Calculated properties

## BaSrTi2O6 (BST 50/50) [Pmm2]
DFT (PBE) results
calculated band gap: 1.8 eV
measured: Ba0.5Sr0.5TiO3 (alloy, Pm-3m): optical gap = 3.05 eV (film, spin-coated at 5500 rpm on Si(100), annealed 850 C, reflectance Tauc plot)

## LiF (lithium fluoride) [I4/mmm]
HSE06@PBE results
calculated band gap: 9.1 eV
measured: LiF (NaCl structure, Fm-3m): band gap = 13.6 eV

## CaH12O6Br2 [P321], uniaxially strained by +0.5% along [0001]
vdW-DF-cx results
calculated band gap: 4.4 eV

## ScAl2N3 [P63mc], strained +3.38% in shear between [1-100] and [11-20]
HSEsol results
calculated band gap: 4.5 eV